Calculated properties

m-ZrO2, Ca_Zr-Cl_O associate, charge -2, spin 1/2, on the O site with 3 Zr at a mean 2.09 Å, about C1 symmetry, nucleus: Zr with 6 O at 2.05 to 2.29 Å and 1 Cl at 2.47 Å, with the most spin
functional: HSE06
remark: hardly checked against measurements for such a metal; the orbital term is left out, and may be large; the isotropic part lacks core polarization
anisotropic component (A∥ − A_iso)/2 of the ⁹¹Zr hyperfine tensor: -9.94 MHz